Computed values

r2SCAN+rVV10 gives Pa3Sb5U (P63/mcm, No. 193) a mean atomic volume of 27 Å3/atom. DFT-HSE06 predicts that BaZn(CO3)F2 (P63/m) has a calculated smallest direct gap of 7.21 eV.